{"compound": "Mo4N3", "space_group": "R-3m", "method": "PET-MAD-S 1.6 (machine-learned potential)", "formation energy [eV per atom]": -0.19}
{"compound": "TiTaNbAl9", "space_group": "Fmm2, orthorhombic", "method": "r2SCAN", "formation energy [eV per atom]": -0.43}
{"compound": "Au2GeSe2Te", "space_group": "Imm2, orthorhombic", "method": "r2SCAN", "formation energy [eV per atom]": -0.04}
{"compound": "CaAl2Bi2", "space_group": "R-3m", "method": "r2SCAN", "formation energy [eV per atom]": -0.34}
{"compound": "Ba4H4IBr3", "space_group": "I4mm", "method": "SCAN", "formation energy [eV per atom]": -1.67}
{"compound": "K2YBiSe2S2", "space_group": "P2/m", "method": "r2SCAN", "formation energy [eV per atom]": -1.53}
{"compound": "CaIrRuSn2", "space_group": "I-4m2, tetragonal", "method": "vdW-DF3-opt1", "formation energy [eV per atom]": -0.30}
{"compound": "TiCrSi3C5", "space_group": "P3m1, trigonal", "method": "PBEsol", "formation energy [eV per atom]": 0.03}